Computed values

| Crystal | System | Theory | H-H distance (bond that the reaction breaks) [Å] | H-H Mayer bond order (bond that the reaction breaks) | Co-H distance (bond that the reaction forms) [Å] | Co-H Mayer bond order (bond that the reaction forms) |
|---|---|---|---|---|---|---|
| an intermediate of the gas-phase oxidative addition CoH(PF3)3 + H2 → CoH3(PF3)3 | singlet, with both the old and the new bonds | ωB97X-V | 0.88 | 0.63 | 1.59 | 0.36 |